Computed values

| Compound | Space group | System | Theory | Remark | Result |
|---|---|---|---|---|---|
| CeRuPO | P4/nmm | at 15 GPa | DFT-LDA | doubtful: the average over energy may be far from the value at the Fermi level itself, and can even change the other way | N(E) within ~0.2 eV of EF 0.918 states/eV per atom; spin polarization near EF 13.52 % |
| TeSe | P4/mmm, No. 123 | - | DFT (PBEsol) | - | N(E) within ~0.2 eV of EF 0.524 states/eV per atom; ⟨vF⟩ 14.76 10⁵ m/s |
| Rh3Co7 intermetallic | P3m1, No. 156 | (0001)-plane biaxial strain: -1% | DFT-LDA | - | N(E) within ~0.2 eV of EF 1.124 states/eV per atom; spin polarization near EF -13.58 %; highest spin moment of any atom 1.667 Bohr magnetons |
| VMo2CrN4 (vanadium molybdenum chromium nitride) | P-6m2, No. 187 | constrained to the TaMo2CrN4 lattice | r2SCAN meta-GGA | doubtful | N(E) within ~0.2 eV of EF 0.503 states/eV per atom |
| MnFe4Pd2Ni3 intermetallic | P4mm, No. 99 | uniaxial strain ε = +2.25% along [100] | DFT (PBE) | - | N(E) within ~0.2 eV of EF 0.833 states/eV per atom; spin polarization near EF -59.93 %; highest spin moment of any atom 3.551 Bohr magnetons; strain energy 3.756 meV/atom; uniaxial stress (+ tensile, − compressive) 3.982 GPa |
| LaFe5 | P6/mmm | - | DFT (PBEsol) | - | N(E) within ~0.2 eV of EF 1.193 states/eV per atom; spin polarization near EF -16.00 %; highest spin moment of any atom 2.054 Bohr magnetons |
| CrAgSeTe | R3m, No. 160 | - | DFT (PBEsol) | - | N(E) within ~0.2 eV of EF 0.436 states/eV per atom; ⟨vF⟩ 3.681 10⁵ m/s; spin polarization near EF 97.12 %; highest spin moment of any atom 3.093 Bohr magnetons |
| rock-salt yttrium monoselenide | - | - | DFT-LDA | - | N(E) within ~0.2 eV of EF 0.459 states/eV per atom; ⟨vF⟩ 9.092 10⁵ m/s; Voigt–Reuss–Hill shear modulus 39.50 GPa; polycrystalline Young's modulus (Hill) 104.2 GPa; c11 242.5 GPa; c12 22.45 GPa |
| CdMnTe2 | P4/mmm | - | DFT (PBE) | not the ground state | N(E) within ~0.2 eV of EF 0.298 states/eV per atom; ⟨vF⟩ 5.858 10⁵ m/s; spin polarization near EF 45.14 %; highest spin moment of any atom 4.186 Bohr magnetons; relative energy E_rel (reference: Pmn21 structure) 137.6 meV/atom |
| TaNb3N4 | R-3m | - | DFT (PBE) | - | N(E) within ~0.2 eV of EF 0.442 states/eV per atom |
| TaNbVN3 (tantalum niobium vanadium nitride) | P-6, No. 174 | (0001)-plane biaxial strain: -1.5% | DFT (PBEsol) | doubtful: the k-mesh, or the interpolation on it, may be too coarse | N(E) within ~0.2 eV of EF 0.218 states/eV per atom |
| Ag6SnSb | Pmm2 | +2% biaxial strain in the (001) plane | DFT (PBE) | - | N(E) within ~0.2 eV of EF 0.266 states/eV per atom; average in-plane stress (tensile positive) 1.678 GPa |
| Sn3Si2Ge5 | R3m | +0.8% uniaxial strain along [0001] | revPBE+D3(BJ) | - | N(E) within ~0.2 eV of EF 0.063 states/eV per atom |
| calcium copper oxychloride | I4/mmm, No. 139 | +1.2% shear deformation between [110] and [001] | DFT (PBEsol) | - | N(E) within ~0.2 eV of EF 0.122 states/eV per atom; strain energy 0.198 meV/atom; stress in shear 0.339 GPa |
| cuprous aluminate | I4mm, No. 107 | P = 8 GPa | rVV10+SOC | - | N(E) within ~0.2 eV of EF 0.327 states/eV per atom; ⟨vF⟩ 3.117 10⁵ m/s |
| RuRhCo6 intermetallic | Pmm2, No. 25 | - | r2SCAN meta-GGA | - | N(E) within ~0.2 eV of EF 0.944 states/eV per atom; spin polarization near EF -33.27 %; highest spin moment of any atom 1.895 Bohr magnetons |